DFT results

At the HSE06 level, LiAlTiO4 [Imma, No. 74] shows a calculated least direct gap of 4.34 eV.
According to HSE06, MgBeTe2 [I-42d, No. 122] has a calculated least direct gap of 2.90 eV.
At the HSE06 level, Tl2MoF5 [C2/c] shows a calculated least direct gap of 2.70 eV, a density of 6.50 g/cm³ and an energy above competing phases of -24 meV/atom.
According to r2SCAN+U, O3-sodium cobalt oxide (NM calculation) has a calculated least direct gap of 2.88 eV.
According to r2SCAN+rVV10, thallium tantalum selenide [I-43m, No. 217] has a calculated least direct gap of 2.42 eV.
At the r2SCAN+U level, InGaO3 [Pnma, No. 62] (NM calculation) shows a calculated least direct gap of 2.51 eV. Experiment gives InGaO3 (β-Ga2O3 type, C2/m) a band gap of 3.3 eV (approximate).
According to HSE06, chalcopyrite CdSnP2 [I-42d] has a calculated least direct gap of 1.20 eV and a calculated band gap with spin-orbit coupling of 1.19 eV. Measurements on CdSnP2 (I-42d) find a band gap of 1.17 eV (chalcopyrite) and a band gap of 1.17 eV (chalcopyrite, direct, lowest interband transition A).
According to HSE06, α-Zr2N2S has a calculated least direct gap of 2.60 eV.
According to HSE06, BaFe2(SeO3)4 [P2/c, No. 13] has a calculated least direct gap of 3.52 eV, a density of 4.41 g/cm³ and an energy above competing phases of -22 meV/atom.
At the HSE06 level, BaZrTe3 [Pnma, No. 62] shows a calculated least direct gap of 0.34 eV and a calculated band gap with spin-orbit coupling of 0.20 eV.
At the HSE06 level, tricalcium dinitride [P-3m1, No. 164] shows a calculated least direct gap of 2.95 eV. Experiment gives Ca3N2 (α, anti-bixbyite, Ia-3) a band gap of 1.55 eV.
According to HSE06, AgCuZnGeTe4 [I-4, No. 82] has a calculated least direct gap of 0.95 eV and a calculated band gap with spin-orbit coupling of 0.72 eV.
According to HSE06, Li4ScF7 [F-43m, No. 216] has a calculated least direct gap of 9.65 eV.
According to HSE06, tristrontium aluminate [R-3, No. 148] has a calculated least direct gap of 4.93 eV and a calculated band gap with spin-orbit coupling of 4.91 eV. In experiments on Sr3Al2O6 (Pa-3), the band gap is 6.3 eV.
According to HSE06, Ba2TeCl2 [P-3m1, No. 164] has a calculated least direct gap of 4.02 eV.
According to r²SCAN, Ac2PuO6 [P-3m1, No. 164] has a calculated least direct gap of 0.49 eV.
According to HSE06, Li2O [Fm-3m] has a calculated least direct gap of 7.16 eV.
At the HSE06 level, Rb2LiAlH6 [P-3m1, No. 164] shows a calculated least direct gap of 3.71 eV.
At the HSE06 level, beta-K2SO4-type caesium selenate [Pnma, No. 62] shows a calculated least direct gap of 6.08 eV.
At the HSE06 level, oxide argyrodite Li6O(PO4)Br shows a calculated least direct gap of 7.06 eV.
According to HSE06, γ-magnesium dihydride [Pbcn, No. 60] has a calculated least direct gap of 4.88 eV.
At the HSE06 level, Ba8P5H [I-4, No. 82] shows a calculated least direct gap of 1.94 eV.
According to r2SCAN+rVV10, chalcopyrite LiInSe2 [I-42d] has a calculated least direct gap of 2.11 eV. In experiments on LiInSe2 (Pna21), the band gap is 2.83 eV (298 K).
According to HSE06, Zr2Se3S3 [Pm, No. 6] has a calculated least direct gap of 1.54 eV and a calculated band gap with spin-orbit coupling of 1.28 eV.